Computed values

crystal, symmetry, system, functional, shortest argon-molybdenum distance [Å], distance from Ar to the nearest ideal Al lattice site (vacant) [Å]
cubic Mo3Al, Pm-3n, "one Ar atom captured by the Al monovacancy, argon with 12 Mo in its first coordination shell", r2SCAN meta-GGA, 2.64, 0.24